First-principles data

PBE0-D3(BJ) on r2SCAN+rVV10 geometries gives the reaction Ge-O + H2 → Ge-H + H-O of one molecule with one Ge-O bond in vitreous GeO2 (one site selected for a low-lying transition state and product, d(Ge–O) = 1.77 Å, ∠Ge–O–Ge = 114°, attacked Ge with 4 O neighbors, leaving O with 2 Ge) (remark: the same calculation in r2SCAN+rVV10 missed its lab check on reaction energies; a learned potential made the glass; reducing the cations instead may be far more favourable) a ΔE_rxn (vs. free molecule + empty glass, negative = favourable) of -0.80 eV.

optB86b-vdW on r2SCAN geometries gives vacancy-assisted gold migration in TiAlN2 (titanium aluminum nitride) in I4_1/amd (ordered compound, not a random alloy, X_N–V_N pair (X = migrating atom)) (remark: not checked against measurements; activation energies built on it missed their lab check) a migration energy in the (001) plane of 3.50 eV, an upper bound on the barrier to 3D long-range migration, E_m of 3.87 eV and a highest saddle-point energy for solute jumps, relative to the most stable solute–vacancy pair of 1.99 eV.

optB88-vdW//r2SCAN+rVV10 gives the reaction [C5H14NSi]* + InMe3 → Me* + [C5H14NSi]InMe2* (InMe3 = trimethylindium) at a full inhibitor layer of (dimethylamino)trimethylsilane (bound by SiMe3(NMe2) → SiC5H14N* + ½ H2; 2.0 per nm²) on clean Mo(110) surface (slab cell with a surface area of 1.54 nm²) (remark: not checked against measurements) an energy change of reaction from isolated reactants to adsorbed products of 0.25 eV.

DFT-HSE06 predicts that a magnesium dopant on a silicon site complexed with the carbon vacancy in 4H-silicon carbide (4H polytype, charge +1, spin 1/2, on the hexagonal site of Si and the quasi-cubic site of C, about C1 symmetry, nucleus: Mg with 3 C at 2.08 to 2.21 Å, part of the defect, 2.21 Å from the atom with the most spin) (remark: the isotropic part lacks core polarization) has a smallest-magnitude principal value of the ²⁵Mg hyperfine tensor of 2.08 MHz, a principal value of A(²⁵Mg) with the second-largest magnitude of 12.1 MHz and a ²⁵Mg principal hyperfine coupling constant of largest magnitude of 12.6 MHz.

PBE0-D3(BJ) gives the gas-phase reaction In(OEt)3 → InH(OEt)2 + MeCHO a transition-state imaginary wavenumber (magnitude) of 698 cm-1, a d(C-H) of the breaking bond in the transition state of 1.641 Å, a d(In-O) of the breaking bond in the transition state of 2.213 Å and a d_TS(In-H), forming bond of 1.857 Å.

ωB97M-V/SMD//B3LYP-D4 gives the Ge-O bond-breaking step in wet etching of GeO2 (modeled by the GeCl2(OH)-OGeH3 cluster) by liquid water (neat H₂O, associative path, 3 added explicit H₂O) (remark: this method missed its lab check) a ΔG_TS4 relative to the sum of the isolated reactants (Ge-O scission, T = 25 °C) of 29.4 kJ/mol and a ΔG(separated reactants → product complex) at 25 °C of 17.9 kJ/mol.

HSE06-D3(BJ)//r2SCAN+rVV10 gives the reaction O-H* + HfCl4 → O-HfCl3* + HCl on amorphous MoO3 with 4.1 OH per nm² (a model of molybdenum's native oxide) (1.46 nm² cell) (remark: r2SCAN+rVV10 missed its lab check on barriers; one patch of a glass that a learned potential made) an E_a from the adsorbed state of 0.59 eV and a transition-state level, with the zero of energy at the separated reactants of -0.51 eV.

ωB97M-V/SMD//B3LYP-D4 predicts that the first transition state in the aqueous cleavage of the Si-N bond of Si(CH3)2(NH2)-NHSiH3 (a cluster model of SiCN) by H3PO4 (3 further explicit waters, etchant at 1 mol/L, associative path; at this point: Si-O forms) has a WBI(Si–N_leaving) of 0.79, a partial charge on the central Si from IAO population analysis of 1.57 e, a net atomic charge of the leaving N from IAO population analysis of -1.15 e and a forming-bond Si–O Wiberg index of 0.16.